First-principles data

compound	system	functional	remark	result
clean RuAl(110) slab	surface Ru atom (bonded to H, 6 Al and 4 Ru; level with the adsorbate-free surface's top heavy atom; one of 2 alike) beside reacted HI (split into I (on Ru) and H (on Ru)), coverage 1.00 per nm²	r²SCAN+rVV10	other products may be lower	interatomic distance between bonded Ru and H atoms 1.82 Å; minimum bond distance r_min(Ru–Al) 2.57 Å; distance from Ru to its farthest bonded Al neighbor 2.60 Å; shortest Ru–Ru bond length 2.95 Å; d_max(Ru–Ru) 3.01 Å
bare Ru(0001)	surface Ru atom (bonded to H and 9 Ru; level with the adsorbate-free surface's top heavy atom; one of 3 alike) beside reacted HBr (split into Br (on Ru) and H (on Ru)), coverage 0.99 per nm²	r²SCAN+rVV10	other products may be lower	interatomic distance between bonded Ru and H atoms 1.90 Å; shortest Ru–Ru bond length 2.58 Å; d_max(Ru–Ru) 2.73 Å